Calculated properties

With LAK on r2SCAN geometries, we obtain for an In atom (bonded to 5 O; 3.76 Å from the defect) at an O vacancy holding two H (charge +2; as one H on metal and a hydroxyl; the missing O was bonded to 4 In; nearest metals In at 1.9 Å, In at 2.4 Å, In at 2.5 Å, In at 2.9 Å and Zn at 3.5 Å) in amorphous oxide of In and Zn in the atomic ratio 2:1 (remark: such values missed their lab check, which had only other elements; a learned potential made the glass) a ¹¹⁵In quadrupolar coupling constant C_Q of 290 MHz.